DFT results

Within DFT (PBEsol), Nb₂AlC MAX phase (P6₃/mmc, No. 194) is found to have a ρ(300 K) of 16.3 μΩ·cm. As measured, Nb2AlC (P63/mmc) has a resistivity of 39 μΩ cm (211 MAX phase, 300 K).

Within DFT (r2SCAN), PdAuSnSb (P3m1, No. 156) (remark: without LO-TO splitting) is found to have an ω_max(Γ) of 179 1/cm.